crystal, symmetry, system, functional, remark, result
intermetallic Sc₈MnAl₂, Immm, -, DFT-r2SCAN, -, Curie Weiss temperature 177 K
Sr₂P₂TeO₉, P-1, p-type carriers, r²SCAN+SOC, "The holes are so heavy that they may hop rather than move in bands, which the calculation assumes", highest power factor over relaxation time (600 K) 6.8 ×10¹⁰ W/(m K² s); highest power factor over relaxation time (900 K) 7.1 ×10¹⁰ W/(m K² s)
La₂Pt₄Al₃Si (lanthanum platinum aluminum silicide), P-4m2, -, DFT-r2SCAN, -, width of hyperbolic range 0.00 eV
IrPtB (iridium platinum boride), Fdd2, 193Ir Mössbauer spectrum, DFT-r2SCAN, -, quadrupole splitting (Ir) -2.02 mm/s; field gradient Vzz (Ir) -11.9 ×10²¹ V/m²; field gradient's asymmetry (Ir) 0.81
AgZn₂GaSe₄ (silver zinc gallium selenide), Pm, -, DFT-r2SCAN, -, rms displacement along one axis at 298 K (Ag) 0.189 Å; rms displacement along one axis at 298 K (Zn) 0.129 Å; rms displacement along one axis at 298 K (Ga) 0.110 Å; rms displacement along one axis at 298 K (Se) 0.119 Å
VRh₄Zn₂Ge (vanadium rhodium zinc germanide), P4/mmm, -, DFT-r2SCAN, -, mean Bader basin volume (V) 9.5 Å³; mean Bader basin volume (Rh) 16.3 Å³; mean Bader basin volume (Zn) 10.4 Å³; mean Bader basin volume (Ge) 12.3 Å³
La2RhAuCd4, Amm2, -, DFT-r2SCAN, -, field gradient Vzz (Au) 34.3 ×10²¹ V/m²; field gradient's asymmetry (Au) 0.45; quadrupole coupling size (Au) 454 MHz; highest NQR line (Au) 234 MHz
NiRh₂B (nickel rhodium boride), Pnma, -, r²SCAN+SOC, -, "orbital moments (spins along c, Rh) 0.026 μB; orbital moments (spins along a, Rh) 0.025 μB"
Cs4IrO6, R-3c, -, DFT-r2SCAN, -, "sizes of spin moments (with spin-orbit coupling, Ir) 0.17 μB; net spin moment (with spin-orbit coupling) 0.50 μB per formula unit"
BaPr₂FeS₅ (barium praseodymium iron sulfide), I4/mcm, -, r²SCAN shifted to the HSE06 gap, -, refractive index at 589 nm (across c) 2.35; refractive index at 589 nm (along c) 3.29
Pd(SO₄)₂, C2/m, temp. 600 K, r²SCAN+rVV10, -, median speed (heat carriers along the best direction) 2.7 km/s; median lifetime (heat carriers along the best direction) 1.9 ps
intermetallic Ca₂Au₂Al₃, C2/m, 197Au Mössbauer spectrum, DFT-r2SCAN, -, quadrupole splitting (Au) -1.18 mm/s; field gradient Vzz (Au) -10.9 ×10²¹ V/m²; field gradient's asymmetry (Au) 0.33
BaSrMgP₂ (barium strontium magnesium phosphide), Cmc2₁, -, r²SCAN+SOC, -, undoped Seebeck coefficient with scattering by density of states (600 K) -956 μV/K
intermetallic Y₃IrAg₂In₃, P-62m, 193Ir Mössbauer spectrum, DFT-r2SCAN, -, quadrupole splitting (Ir) 2.18 mm/s; field gradient Vzz (Ir) 14.1 ×10²¹ V/m²; field gradient's asymmetry (Ir) 0.00
Ho₅Au₂Sb (holmium gold antimonide), I4/mcm, -, DFT-r2SCAN, -, field gradient Vzz (Au) -16.7 ×10²¹ V/m²; field gradient's asymmetry (Au) 0.70; quadrupole coupling size (Au) 220 MHz; highest NQR line (Au) 119 MHz
AgCuF₃ (silver copper fluoride), Imma, -, DFT-HSE06, -, calculated least direct gap 2.99 eV
alpha-potassium hydrogen difluoride, -, p-type carriers, HSE06+SOC, "The holes are so heavy that they may hop rather than move in bands, which the calculation assumes", Seebeck coefficient at 600 K (doping 1e+18 per cm³) 917 μV/K; Seebeck coefficient at 600 K (doping 1e+19 per cm³) 719 μV/K; Seebeck coefficient at 600 K (doping 1e+20 per cm³) 520 μV/K; Seebeck coefficient at 600 K (doping 1e+21 per cm³) 321 μV/K
intermetallic LaAuZnAl₂, I-4m2, 197Au Mössbauer spectrum, DFT-r2SCAN, -, quadrupole splitting (Au) -1.20 mm/s; field gradient Vzz (Au) -11.3 ×10²¹ V/m²; field gradient's asymmetry (Au) 0.00
InBi on GaN(10-10), -, -, r²SCAN with HSE06 band edges, this method failed its lab check, electron barrier 1.15 eV
intermetallic Ba₃Pd₃Au₂, Cmcm, -, DFT-r2SCAN, -, field gradient Vzz (Au) 31.5 ×10²¹ V/m²; field gradient's asymmetry (Au) 0.12; quadrupole coupling size (Au) 416 MHz; highest NQR line (Au) 209 MHz
intermetallic Y₄Rh₂IrCu, P4/mmm, 193Ir Mössbauer spectrum, DFT-r2SCAN, -, quadrupole splitting (Ir) -0.49 mm/s; field gradient Vzz (Ir) -3.16 ×10²¹ V/m²; field gradient's asymmetry (Ir) 0.00
FrIrTeO₆, Imma, -, DFT-r2SCAN, -, calculated band gap with spin-orbit coupling 0.14 eV
Na₂GaVF₈ (sodium gallium vanadium fluoride), Cmmm, -, r²SCAN+SOC, -, magnetic anisotropy constant 0.060 MJ/m³; magnetic anisotropy energy 0.056 meV per magnetic atom
CuCo₄AlSe₈ (copper cobalt aluminum selenide), F-43m, -, DFT-r2SCAN, -, hole polaron mass 3.5 m_e